Simulation summary

formula  symmetry  case  functional  remark  result
Co₂Mo  Cmcm  -  r2SCAN  -  electronic density of states near the Fermi level (within about 0.2 eV) 1.017 states/eV per atom
BiTiS₂  P6̄m2  shear strain of +5.4% between the [112̄0] and [0001] directions  WC  -  electronic density of states near the Fermi level (within about 0.2 eV) 0.763 states/eV per atom; average electron speed at the Fermi level 3.907 10⁵ m/s; spin polarization P close to the Fermi level -2.28 %; largest local magnetic moment (spin contribution) 0.133 Bohr magnetons
BaSrZn₂SiGa  P3m1  in the BaSrZn₂SiSn lattice  vdW-DF2  -  electronic density of states near the Fermi level (within about 0.2 eV) 0.741 states/eV per atom
ZnPt₄Mg₃  I4/mmm  -  r2SCAN+D3(BJ)-ATM  -  electronic density of states near the Fermi level (within about 0.2 eV) 0.213 states/eV per atom
MoWTa₂N₄  P3m1  -  LDA  -  electronic density of states near the Fermi level (within about 0.2 eV) 0.321 states/eV per atom
ZnSnS₂  R3̄m  -  PBEsol  -  electronic density of states near the Fermi level (within about 0.2 eV) 0.095 states/eV per atom; GH 24.24 GPa; VRH Young's modulus 65.73 GPa; single-crystal elastic constant C11 102.7 GPa; single-crystal elastic constant C12 63.49 GPa; single-crystal elastic constant C13 60.34 GPa
Pd₃Au₄  I4/mmm  -  HSE06  doubtful  electronic density of states near the Fermi level (within about 0.2 eV) 0.354 states/eV per atom
B2 PdCu  Pm-3m  -  r2SCAN  doubtful: the average over energy may be far from the value at the Fermi level itself, and can even change the other way  electronic density of states near the Fermi level (within about 0.2 eV) 0.875 states/eV per atom
Zr2Rh6B  Fm-3m  -  PBEsol  -  electronic density of states near the Fermi level (within about 0.2 eV) 0.637 states/eV per atom; GH 114.0 GPa; VRH Young's modulus 296.0 GPa; single-crystal elastic constant C11 375.7 GPa; single-crystal elastic constant C12 179.0 GPa; single-crystal elastic constant C44 125.9 GPa
Ru₂WMg  P4/mmm  -  HSE06  -  electronic density of states near the Fermi level (within about 0.2 eV) 0.267 states/eV per atom; average electron speed at the Fermi level 4.714 10⁵ m/s
AuNiTi₂  P4mm  under biaxial strain of +2.4% in the (100) plane  HSE06  -  electronic density of states near the Fermi level (within about 0.2 eV) 0.494 states/eV per atom; average electron speed at the Fermi level 4.225 10⁵ m/s; energy difference ΔE with respect to the unstrained lattice 10.51 meV per atom; mean biaxial stress (tension positive) 4.639 GPa
PtRu₂Hf₃  P4/mmm  -  HSE06  -  electronic density of states near the Fermi level (within about 0.2 eV) 0.469 states/eV per atom
Ta2GaSi  R3m  -  PBEsol  -  electronic density of states near the Fermi level (within about 0.2 eV) 0.571 states/eV per atom; average electron speed at the Fermi level 3.979 10⁵ m/s
InCu₂Sn₃  P6̄m2  in the Ag₃Cu₂In lattice  r2SCAN+SOC  -  electronic density of states near the Fermi level (within about 0.2 eV) 0.353 states/eV per atom
CuAgCl₆  R3̄  -  PBEsol  -  electronic density of states near the Fermi level (within about 0.2 eV) 0.785 states/eV per atom; GH 6.45 GPa; VRH Young's modulus 17.62 GPa; single-crystal elastic constant C11 29.32 GPa; single-crystal elastic constant C12 11.15 GPa; single-crystal elastic constant C13 21.75 GPa
MoPt2-type Ni₂V  -  under biaxial strain of -2.4% in the (001) plane  optB88-vdW  -  electronic density of states near the Fermi level (within about 0.2 eV) 0.813 states/eV per atom; average electron speed at the Fermi level 3.643 10⁵ m/s
Ge2Te3  R-3m  -  vdW-DF3-opt1  -  electronic density of states near the Fermi level (within about 0.2 eV) 0.595 states/eV per atom
ZnRuTi₂  P4/mmm  uniaxial [001] strain of +2%  rev-vdW-DF2  -  electronic density of states near the Fermi level (within about 0.2 eV) 0.474 states/eV per atom; average electron speed at the Fermi level 3.070 10⁵ m/s; energy difference ΔE with respect to the unstrained lattice 1.947 meV per atom; applied uniaxial stress (σ > 0 for tension) 2.107 GPa
SnCu₂Te₃  Imm2  -  AM05  -  electronic density of states near the Fermi level (within about 0.2 eV) 0.136 states/eV per atom
Al₂Cu₂ZrY  P6̄m2  in the YZrCu₂Ga₂ lattice  r2SCAN+SOC  -  electronic density of states near the Fermi level (within about 0.2 eV) 0.817 states/eV per atom
Ta₂GeSi₃  Cm  in the W₂GeSi₃ lattice  r2SCAN  -  electronic density of states near the Fermi level (within about 0.2 eV) 0.248 states/eV per atom; directionally averaged bare plasma frequency 5.903 eV; orientation-averaged ρλ product 12.78 10⁻¹⁶ Ω m²
Ga₂NaKSi₂  P4mm  -  LDA  doubtful  electronic density of states near the Fermi level (within about 0.2 eV) 0.141 states/eV per atom
AlIn₃N₃Sb  Pmm2  -  r2SCAN  -  electronic density of states near the Fermi level (within about 0.2 eV) 0.122 states/eV per atom
SnCd3SSe3  R3m  at 1 GPa  rev-vdW-DF2  -  electronic density of states near the Fermi level (within about 0.2 eV) 0.123 states/eV per atom